At the r2SCAN+U shifted to the HSE06 gap level, MnTiV4O12 (C2) shows a calculated energy difference ΔE (absorption onset minus band gap) of 0.01 eV, an E_onset (direct absorption, α = 10/μm) of 3.06 eV, an α_direct at λ = 589 nm of 0.00 per μm and an ideal PCE at 0.5 μm absorber thickness (direct transitions only) of 12.3 %.
At the r2SCAN shifted to the HSE06 gap+SOC level, Rb2AuNpO6 (I4/mmm) shows a calculated energy difference ΔE (absorption onset minus band gap) of 0.00 eV, an E_onset (direct absorption, α = 10/μm) of 3.03 eV, an α_direct at λ = 589 nm of 3.6 per μm and an ideal PCE at 0.5 μm absorber thickness (direct transitions only) of 20.5 %.